Calculated properties

HSE predicts that a (001)-oriented surface of Au₅Cu₂ (C2/c, #15) (10.8 Å thick film) (remark: doubtful: the cells may differ in a second way, such as a distortion that only some of them made, so their differences needn't come from the stated change) has a vacuum work function of 4.93 eV.
HSE predicts that a (001)-oriented surface of Au₅Ag₆Sn (Immm, #71) (12.3 Å thick film) has a vacuum work function of 4.36 eV.
r²SCAN predicts that the (110) surface of RhPt3 (P4/mmm) (7.8 Å film) has a vacuum work function of 5.55 eV.
GGA-PBEsol predicts that a nanosheet of ZrSnS₂Te₂ (remark: doubtful) has a vacuum work function of 5.43 eV.
MVS predicts that a (110)-oriented film of ZrAg₄ (around 14 Å thick, {210} surface in the parent cubic setting) has a vacuum work function of 4.32 eV.
GGA-PBEsol gives a (112̄0)-oriented surface of Co₂Pd₃Ni (P3m1, #156) (6.6 Å thick film) a vacuum work function of 4.71 eV.
GGA-PBEsol predicts that a (110)-oriented surface of Co₂PtPd (P4/mmm, #123) (7.5 Å thick film) has a vacuum work function of 5.04 eV.
r²SCAN gives a (112̄0)-oriented surface of V₄Cr₂Mn₃ (P3̄m1, #164) (8.0 Å thick film) a vacuum work function of 4.81 eV.
HSE gives a (110)-oriented surface of VNi (P4/mmm, #123) (10.6 Å thick film) a vacuum work function of 4.23 eV.
r²SCAN predicts that a (101̄0)-oriented surface of Eu₂PBr (R3̄m, #166) (7.3 Å thick film) has a vacuum work function of 2.70 eV.
r²SCAN gives the (10-10) surface of Hf2Ni4ZnAl (P-3m1) (7.0 Å film) a vacuum work function of 3.90 eV.
LDA gives a (010)-oriented film of TaPd₆Cu₅ (t_film ≈ 12 Å, surface ∥ parent {110}_tet, Ni replacing the outermost Cu) (remark: doubtful) a vacuum work function of 5.10 eV.
r2SCAN+SOC predicts that a (100)-oriented surface of LaRh₂P₂ (P4/nmm, #129) (12.5 Å thick film) has a vacuum work function of 3.87 eV.
HSE12 gives a (101̄0)-oriented surface of Sc₃RhGa₃Si₂ (P6̄2m, #189) (22.6 Å thick film) a vacuum work function of 3.59 eV.
r²SCAN gives a (101̄0)-oriented film of GdLa₂O₃ (roughly 9 angstroms thick, using the ordered phase's crystallographic axes, outermost lanthanum atoms replaced by lutetium) a vacuum work function of 3.44 eV.
TASK gives the (0001) surface of Co3Zn2Ge2 (R-3m) (6.4 Å film) a vacuum work function of 3.54 eV.
mBEEF gives a (110) film of ThIrBi (about 7 Å thick, with La for the outermost Th) a vacuum work function of 3.45 eV.
HSE12 predicts that the (100) surface of Ir3RhAl4 (I4/mmm) (4.2 Å film) has a vacuum work function of 4.97 eV.
GGA-PBEsol gives a (112̄0)-oriented film of LaTaSi₃ (roughly 9 angstroms thick, using the ordered phase's crystallographic axes, outermost silicon atoms replaced by germanium) a vacuum work function of 4.34 eV.
r²SCAN predicts that a (001)-oriented surface of Mg₂La₈In (C2/m, #12) (15.2 Å thick film) has a vacuum work function of 2.98 eV.
GGA-PBEsol predicts that a (110)-oriented surface of FeZn₂ (I4/mmm, #139) (9.1 Å thick film) has a vacuum work function of 4.39 eV.
r2SCAN+rVV10 gives a (100)-oriented surface of CoAu₂Zn₅ (I4/mmm, #139) (9.8 Å thick film) a vacuum work function of 4.65 eV.
r²SCAN gives a (110)-oriented surface of Ni₄Cu₅ (I4/mmm, #139) (10.5 Å thick film) a vacuum work function of 4.74 eV.
r2SCAN+SOC gives the (100) surface of Sc2Al3Ge2 (C2/m) (4.8 Å film) a vacuum work function of 4.09 eV.